Computed values

formula, system, functional, remark, C_Q(¹¹⁵In) [MHz]
amorphous InGaZnO4 quenched at 3 K/ps, "In atom (bonded to 5 O; 3.21 Å from the defect) at interstitial H (charge -1; as H on metal; nearest metals In at 1.9 Å, Zn at 1.9 Å, Zn at 2.5 Å, In at 3.2 Å and In at 3.3 Å)", LAK on r2SCAN geometries, "such values missed their lab check, which had only other elements; a learned potential made the glass; usually not the lowest form at this charge; includes a lasting rearrangement of the glass", 345